Calculated properties

With HSE06, we obtain for the V_Ga–Ca_Ga pair in monoclinic Ga2O3 (most stable geometry for each charge state) (remark: not checked against measurements) a relaxation volume (charge -1, Fermi level at the valence band top) of 12.0 Å³ and a relaxation volume (charge -1, Fermi level at the conduction band bottom) of 4.6 Å³.